Calculated properties

compound, case, functional, remark, result
the aqueous oxidation of the Si-Si bond of Si(BH3⁻)(SiH3)(OH)-SiH3 (a cluster model of silicon with boron) by H2O2, "3 further explicit waters, etchant at 1 mol/L, one-step oxidation", PBE0-D3(BJ)/SMD//B3LYP-D4, this method missed its lab check, "free energy of activation ΔG_act (25 °C, max. rise from reactants or any prior minimum) 111.3 kJ/mol; log10 of the Eyring rate constant per bond (s⁻¹) at 25 °C and 1 M etchant -6.7"
the gas-phase silylation Ti(N(CH3)2)3Cp + Si2H6 → Ti(N(CH3)2)2(SiH3)Cp + SiH3N(CH3)2, -, r2SCAN-D4//ωB97X-D3(BJ), not checked against measurements, 298 K activation enthalpy for the singlet channel measured from the separated-reactant asymptote 122.7 kJ/mol
"wurtzite Zn0.67Mg0.33O doped with Ce (2.08% of cation sites), charge-compensated by cation vacancies (2.08% of cation sites)", "fully relaxed Zn30Mg16CeO48 supercell, one special quasi-random structure", HSE06 hybrid DFT, not checked against measurements, k_t^2 11.1 %
dissociative electron attachment to gas-phase RuF4 yielding RuF3⁻ + F, -, r2SCAN-D4//ωB97X-D3(BJ), not checked against measurements, thermochemical threshold at 0 K 1.30 eV